Computed values

With ωB97M-V/SMD//B3LYP-D4, we obtain for the aqueous cleavage of the Si-N bond of Si(NHSiH3)2(NH2)-NHSiH3 (a cluster model of silicon nitride) by water (helped by H3PO4) (3 further explicit waters, etchant at 1 mol/L, associative path) (remark: this method missed its lab check; the change with temperature is unreliable; another of the molecules may react from a side branch more easily; ωB97M-V's Si-N barriers are far below those from measured etch rates) a Gibbs free energy barrier at 80 °C (largest rise from the reactants or any preceding minimum) of 44.5 kJ/mol, a log10 of the Eyring rate constant per bond (s⁻¹) at 80 °C and 1 M etchant of 6.3 and a Gibbs free energy barrier at 160 °C (largest rise from the reactants or any preceding minimum) of 61.9 kJ/mol.

With LAK with a full core hole on r2SCAN geometries, we obtain for an O atom (neighbours Ga at 1.83 Å (which has 4 O), Ga at 1.92 Å (4 O), Ga at 2.15 Å (5 O)) in amorphous In-Ga-Zn oxide (In:Ga:Zn = 1:4:1) (defect-free, quenched sample 2, 1 eV broadening, energy scale calibrated to ZnO's measured peak) (remark: not checked against measurements; a learned potential made the glass) a σ_peak (O K-edge absorption, 1st of 2 peaks) of 1.05 Mb and a X-ray absorption cross-section σ at the 2nd of 2 O K-edge peaks of 0.61 Mb.

Calculations on an O atom (bonded to 4 Zn; 3.62 Å from the defect) at an O vacancy (charge 0; the missing O was bonded to 1 Ga and 3 Zn; nearest metals Zn at 1.5 Å, Zn at 1.6 Å, Zn at 1.6 Å, Ga at 2.6 Å and Zn at 3.2 Å) in gallium zinc oxide (amorphous, 1 Ga per 5 Zn) with r2SCAN (remark: not checked against measurements; a learned potential made the glass; with the core hole its sign may differ) yield an initial-state contribution to the O 1s binding energy shift from the average over O atoms in the defect-free film of -0.45 eV and an initial-state ΔBE(O 1s) vs. the same atom without the defect of -0.21 eV.

Calculations on In(acac)3 adsorbed on hydroxylated bixbyite In2O3(111), with 3.4 bridging OH per nm² (molecular adsorption, coverage 0.56 nm⁻²) with r2SCAN+rVV10 (remark: partly dissociated, with a bond stretched by over 18%; a bond of the surface opens) yield a d_min(C_ads-In_surf) of 2.38 Å, a d_min(O_ads-In_surf) of 2.16 Å, a d_min(In_ads-O_surf) of 2.08 Å, a d_min(C_ads-O_surf) of 1.44 Å, a d_min(H···O) for O-H···O hydrogen bonds donated by the surface of 1.88 Å and a largest Δd(In-O) on adsorption of 1.591 Å.

With LAK on r2SCAN geometries, we obtain for an In atom (bonded to 5 O at 2.07 to 2.25 Å) in indium gallium oxide (amorphous, 2 In per 1 Ga) (defect-free quenched configuration #5) (remark: such values missed their lab check, which had only other elements; a learned potential made the glass) a QCC C_Q for In-115 of 201 MHz.

With one-shot HSE06 on r2SCAN+rVV10 orbitals and geometries, we obtain for a free-standing (111) film of 2 cation layers cut from non-polar orthorhombic (Pbcn) Hf0.5Zr0.5O2 (indexed on a 4.9 × 5.7 × 5.2 Å cell, Hf and Zr in alternate planes, bare) (remark: this method missed its lab check; it may have no barrier to the lower form; only metastable; the k-mesh can miss a band edge) an ionisation energy from the bulk band edge (face with the higher vacuum level) of 8.33 eV and a bulk-referenced ionization potential on the side with the lower vacuum level of 8.11 eV.

With HSE06, we obtain for interstitial O near the Al2O3/GaAs(001) interface, the GaAs being Ga-terminated (0.5 Å into the GaAs from interface 2, the lower cation-terminated (001) face of GaAs against Al2O3, bonded to 1 As + 1 Ga at charge 0, bonded to 1 Al + 2 Ga at charge -2) (remark: one site in one model; a metastable level; its depth differs with its charge; this method missed its lab check; includes rebonding) a trap energy E_T − E_v in GaAs band-edge reference, vertical transition -1 → -2 of 1.05 eV, a relaxation energy after the vertical transition from charge -1 to -2 of 0.74 eV and a ΔQ between the relaxed geometries of charge states -1 and -2 of 7.9 amu^½ Å.

Calculations on an O atom (bonded to 4 In; 3.24 Å from the defect) at interstitial H (charge -1; as H on metal; nearest metals In at 1.8 Å, In at 1.9 Å, In at 3.0 Å, In at 3.1 Å and In at 3.1 Å) in indium gallium oxide (amorphous, 3 In per 1 Ga) with r2SCAN (remark: not checked against measurements; a learned potential made the glass; usually not the lowest form at this charge; without the cell's charged background, about 0.2 eV higher per unit of positive charge; with the core hole its sign may differ) yield an initial-state contribution to the O 1s binding energy shift from the average over O atoms in the defect-free film of 0.41 eV and an initial-state ΔBE(O 1s) vs. the same atom without the defect of -0.05 eV.

With ωB97M-V/C-PCM//B3LYP-D4, we obtain for germanium–germanium bond cleavage of Ge(GeH3)3–GeH3 by acid hydrolysis with H3O⁺ in water, modelling germanium (reactants plus 3 explicit H2O, etchant conc. 1 M, direct non-adduct route) (remark: this method missed its lab check; the change with temperature is unreliable; ωB97M-V's barriers for Ge and SiGe are far above those from measured etch rates) a log10 of the Eyring rate constant per bond (s⁻¹) at 80 °C and 1 M etchant of -22.0 and a log10 of the Eyring rate constant per bond (s⁻¹) at 160 °C and 1 M etchant of -17.2.

With PBEsol, we obtain for diffusion of the pair of substitutional Nb and a vacancy on Ni sites along the Σ3 (111)[1-10] symmetric tilt grain boundary in CsCl-type NiAl (remark: not checked against measurements; the defect's lowest form includes an antisite, and might come apart) a defect segregation energy, E_seg, from the NiAl bulk to the boundary (negative for attraction) of -1.28 eV.

With ωB97M-V//r2SCAN+rVV10, we obtain for the reaction Ga(CF3COO)* + 2 F* → Ga vacancy + GaF2(CF3COO)(g) at a top Ga atom (originally bonded to 3 F and 2 O) on fluorinated β-Ga2O3(010) with 11.6×10¹⁴ F/cm² (simulation cell with a 1.37 nm² cross-section parallel to the surface) (remark: not checked against measurements; the surface is metastable, as it has a lower form) an E_des of the etch product of 5.60 eV.

With r2SCAN, we obtain for one hydrogen atom introduced into the amorphous W2C structure (average over simulation cells, lowest-energy site half occupied, in equilibrium with H2 treated as an ideal gas) (remark: not checked against measurements; a learned potential made the glass) a gas pressure at 25 °C as log₁₀(p/bar) of 5.2, a gas pressure at 100 °C as log₁₀(p/bar) of 5.5 and a gas pressure at 400 °C as log₁₀(p/bar) of 6.2.